First-principles data

CaF2-type nickel disilicide by PET-MAD-S 1.6 (machine-learned potential) → wavenumber of the lowest-lying optical phonon at the Brillouin zone centre (negative if imaginary) 324.6 1/cm
Sb₂S₃ (antimony trisulfide) (No. 166), +1.5% biaxial strain in the (0001) plane by HSE06 → computed direct gap E_g,dir 0.512 eV [measured: unstrained Sb2S3 (Pnma): smallest direct gap = 1.72 eV (single crystal, direct, optical absorption)]